optPBE-vdW run on SrCa2ZnN (Pmmm, orthorhombic), point defect O_N, substituted fraction x = 1/6 finished: mean density of states in a window of roughly ±0.4 eV centred on E_F = 0.686 states/eV per atom
PBEsol run on FeNi4Pt4 (I4/mmm, tetragonal) finished: mean density of states in a window of roughly ±0.4 eV centred on E_F = 1.081 states/eV per atom, spin polarisation near the Fermi level = -25.34 %, maximum spin magnetic moment on a single atom = 2.964 μB, formation energy referenced to the I4/mmm phases of Fe5Pt4 and Ni5Pt4 = -63.22 meV/atom
HSE06 run on Zr5V2C2N5 (P1), neutral N vacancy (site 5 of 5), 28-atom cell (remark: doubtful: the cells may differ in a second way, such as a distortion that only some of them made, so their differences needn't come from the stated change) finished: mean density of states in a window of roughly ±0.4 eV centred on E_F = 0.265 states/eV per atom
PBEsol run on Gd4PdGa12 (Im-3m, cubic), point defect Si_Ga (9-fold site), substituted fraction x = 1/24 finished: mean density of states in a window of roughly ±0.4 eV centred on E_F = 0.397 states/eV per atom, maximum spin magnetic moment on a single atom = 6.955 μB
AM05 run on SrLaGa2 (P-1), In substituting for Ga (8-fold site), 1 in 16 finished: mean density of states in a window of roughly ±0.4 eV centred on E_F = 0.867 states/eV per atom
HSE06 run on Co3N (P6322), Fe substituting for Co, 1 in 18 finished: mean density of states in a window of roughly ±0.4 eV centred on E_F = 0.125 states/eV per atom, spin polarisation near the Fermi level = 12.03 %, net spin magnetic moment per cell = 38.99 μB, maximum spin magnetic moment on a single atom = 3.263 μB
PBEsol run on Sr2Pt4NiSi3 (P-4m2, tetragonal), neutral point defect V_Si (5-fold site), 30-atom supercell finished: mean density of states in a window of roughly ±0.4 eV centred on E_F = 0.643 states/eV per atom
r²SCAN+rVV10 run on Ba2TaS2Se2 (I4/mmm, tetragonal), neutral point defect S_Se, 35-atom supercell finished: mean density of states in a window of roughly ±0.4 eV centred on E_F = 0.365 states/eV per atom